[rev-vdW-DF2] ScPdCuSn (F-43m, No. 216): density of states within about 0.4 eV of the Fermi level = 0.376 states/eV per atom
[MEAM (force field)] TiNi2Al (Fm-3m, No. 225), (110) surface, film thickness 6.2 Å: surface energy = 2.01 J/m2
[DFT (PBEsol)] ZrVAg (P4/nmm, No. 129): density of states within about 0.4 eV of the Fermi level = 0.896 states/eV per atom
[HSE06 hybrid DFT] Ca2Fe2Ge2N (C2/m) (remark: doubtful: it includes the strain energy of another functional's geometry): energy of formation = -0.10 eV/atom